Computed values

amorphous SiOₓ with x = 1.5 (modelled as Si44O66), one Ar atom, at one cell's lowest site, centred 3.26 Å from the nearest atom of the undisturbed glass, closest contact Ar to O 3.27 Å
functional: r2SCAN on r2SCAN+rVV10 geometries
remark: not checked against measurements; the glass is a bond-switching model
solution energy (from the free gas, negative if bound): -0.06 eV

Ir_i in amorphous GeO$_{2}$, charge +3, Fermi level at mid-gap, mean over cells' lowest sites
functional: PBEsol on r2SCAN geometries
remark: not checked against measurements; a learned potential made the glass
solution energy (against bulk Ir): 5.01 eV
solution energy (against a free Ir atom): -3.36 eV

hexagonal Ta$_{5}$N$_{6}$ [#193], Zn$_{Ta}$, the lowest of the inequivalent sites
functional: optB86b-vdW on r2SCAN geometries
remark: not checked against measurements
solution energy (against bulk Zn and bulk Ta): 1.58 eV

cubic TaC (tantalum carbide) [#225], Os$_{C}$, rich limits set by the pure elements or spontaneous vacancies, ignoring other compounds
functional: RPBE on r2SCAN geometries
remark: not checked against measurements
solution energy (Ta-rich, Os from bulk Os): 6.21 eV
solution energy (C-rich, Os from bulk Os): 6.62 eV

hexagonal Ti$_{2}$AlC [#194], Li$_{Ti}$
functional: RPBE on r2SCAN geometries
remark: not checked against measurements; a structure wasn't relaxed in its final electronic state
solution energy (against bulk Li and bulk Ti): 2.82 eV

hexagonal Ti (titanium) [#194], Ir$_{i}$
functional: optB86b-vdW on r2SCAN geometries
remark: not checked against measurements
solution energy (against bulk Ir): 0.30 eV

WC [P-6m2], In on W's site
functional: optB86b-vdW on r2SCAN geometries
remark: not checked against measurements
solution energy (against bulk In and bulk W): 5.94 eV

NiSi2 [Fm-3m], Hf on Ni's site, rich limits set by the pure elements or spontaneous vacancies, ignoring other compounds
functional: optB86b-vdW on r2SCAN geometries
remark: not checked against measurements
solution energy (Ni-rich, Hf from bulk Hf): 3.02 eV
solution energy (Si-rich, Hf from bulk Hf): 2.03 eV

hexagonal HfB$_{2}$ (hafnium diboride) [#191], Be$_{Hf}$
functional: PBEsol on r2SCAN geometries
remark: not checked against measurements; may not be converged with the cell's size
solution energy (against bulk Be and bulk Hf): 4.43 eV

Ni_i in a-SiOCN:H (11% H), charge -1, Fermi level at mid-gap, mean over cells' lowest sites
functional: PBEsol on r2SCAN geometries
remark: not checked against measurements; the glass is a bond-switching model; this method may prefer other sites
solution energy (against bulk Ni): 2.83 eV
solution energy (against a free Ni atom): -2.63 eV

tetragonal Ta (tantalum) [#136], C$_{i}$, most stable site, C next to 7 Ta, C taken from CH4 with release of H2
functional: r2SCAN
remark: this method missed its lab check on heats of solution
solution energy (without zero-point energy): 0.48 eV
solution energy (with zero-point energy): -0.09 eV

trigonal V$_{2}$N (divanadium nitride) [#162], Re$_{V}$, rich limits set by the pure elements or spontaneous vacancies, ignoring other compounds
functional: optB86b-vdW on r2SCAN geometries
remark: not checked against measurements
solution energy (V-rich, Re from bulk Re): 1.70 eV
solution energy (N-rich, Re from bulk Re): 0.06 eV